Calculated properties

| crystal | symmetry | method | result |
|---|---|---|---|
| Rb2Sn2O5 | P4/mmm, No. 123 | PBEsol | density 5.566 g/cm³; mean distance to the nearest neighbour 2.215 Å; lattice constant a 3.994 Å; lattice constant c 9.132 Å; mean distance from the Sn site to its 5 nearest neighbours 2.037 Å |
| Li4AuInGe2 | R-3m, No. 166 | PBE | density 6.189 g/cm³; mean distance to the nearest neighbour 2.695 Å; lattice constant a 4.506 Å; lattice constant c 22.20 Å; mean distance from the Ge site to its 14 nearest neighbours 2.949 Å |
| K2AgCoF6 | Fm-3m, No. 225 | PBEsol | density 4.019 g/cm³; mean distance to the nearest neighbour 2.174 Å; lattice constant a 8.403 Å; mean distance from the K site to its 12 nearest neighbours 2.976 Å |
| Be2AlN2Cl | P-6m2 | PBE | density 3.124 g/cm³; mean distance to the nearest neighbour 1.890 Å; lattice constant a 2.885 Å; lattice constant c 7.996 Å; mean distance from the Al site to its 6 nearest neighbours 2.113 Å |